At the DFT-PBEsol level, ordered HgSe0.5Te0.5 in P3m1, no. 156 shows a lowest q = 0 optical phonon frequency ν_opt (minus sign if imaginary) of 27.49 cm⁻¹.